NiRhF6 (P-31c) was studied in r2SCAN meta-GGA, where its density ρ equals 5.011 g cm⁻³, its average nearest-neighbor distance equals 1.937 angstrom, its lattice parameter a equals 4.817 angstrom, its lattice parameter c equals 9.088 angstrom and its average Ni-site bond length (6 nearest neighbors) equals 1.970 angstrom.

Within r2SCAN+D3(BJ), P8O9 (R-3m) is found to have a density ρ of 3.038 g cm⁻³, an average nearest-neighbor distance of 2.045 angstrom, a lattice parameter a of 3.069 angstrom, a lattice parameter c of 78.75 angstrom and an average first-shell bond length around the O site of 2.116 angstrom.

Within r2SCAN meta-GGA, Cd7S2SeTe4 (R3m) is found to have a density ρ of 6.794 g cm⁻³, an average nearest-neighbor distance of 2.898 angstrom, a lattice parameter a of 4.133 angstrom and a lattice parameter c of 71.41 angstrom.

scandium pyrogermanate (Sc2Ge2O7) (P43212) was studied in r2SCAN meta-GGA, where its density ρ equals 4.539 g cm⁻³, its average nearest-neighbor distance equals 1.813 angstrom, its lattice parameter a equals 6.550 angstrom, its lattice parameter c equals 11.84 angstrom and its average Sc-site bond length (7 nearest neighbors) equals 2.198 angstrom.

Within r2SCAN meta-GGA, Al8P3Sb5 (P3m1) is found to have a density ρ of 3.673 g cm⁻³, an average nearest-neighbor distance of 2.510 angstrom, a lattice parameter a of 4.169 angstrom, a lattice parameter c of 27.56 angstrom and an average Al-site bond length (4 nearest neighbors) of 2.567 angstrom.

Within GGA-PBEsol, TaFePd4 (Cmmm) is found to have a density ρ of 12.76 g cm⁻³, an average nearest-neighbor distance of 2.669 angstrom, a lattice parameter a of 3.861 angstrom, a unit-cell parameter b of 11.54 angstrom, a lattice parameter c of 3.870 angstrom and an average Ta-site bond length (12 nearest neighbors) of 2.694 angstrom.

Within GGA-PBEsol, Mn2NbB4 (Immm) is found to have a density ρ of 6.780 g cm⁻³, an average nearest-neighbor distance of 1.963 angstrom, a lattice parameter a of 3.017 angstrom, a unit-cell parameter b of 3.120 angstrom, a lattice parameter c of 12.80 angstrom and an average Mn-site bond length (6 nearest neighbors) of 2.180 angstrom.

Within r2SCAN meta-GGA, WMo2IrO8 (P2/m) is found to have a density ρ of 8.678 g cm⁻³, an average nearest-neighbor distance of 1.949 angstrom, a lattice parameter a of 4.842 angstrom, a unit-cell parameter b of 2.842 angstrom, a lattice parameter c of 9.675 angstrom and a β (conventional cell) of 90.23 deg.

Ba2SrPbTe4 (P2/m) was studied in r2SCAN meta-GGA, where its density ρ equals 5.586 g cm⁻³, its average nearest-neighbor distance equals 3.385 angstrom, its lattice parameter a equals 8.377 angstrom, its unit-cell parameter b equals 4.841 angstrom, its lattice parameter c equals 8.396 angstrom and its β (conventional cell) equals 109.5 deg.

CaIn2GeO6 (R3) (R3-ordered, unlike-pair fraction 60%) was studied in r2SCAN meta-GGA, where its density ρ equals 5.745 g cm⁻³, its average nearest-neighbor distance equals 1.996 angstrom, its lattice parameter a equals 5.371 angstrom and its lattice parameter c equals 30.43 angstrom.

Within GGA-PBEsol, Au5Ni4 (C2/m) (spins alternating (010) planes) is found to have a density ρ of 15.95 g cm⁻³ and an average nearest-neighbor distance of 2.643 angstrom.

In4N2PAs (Aem2) was studied in r2SCAN meta-GGA, where its density ρ equals 5.975 g cm⁻³, its average nearest-neighbor distance equals 2.280 angstrom, its lattice parameter a equals 7.873 angstrom, its unit-cell parameter b equals 7.769 angstrom and its lattice parameter c equals 10.78 angstrom.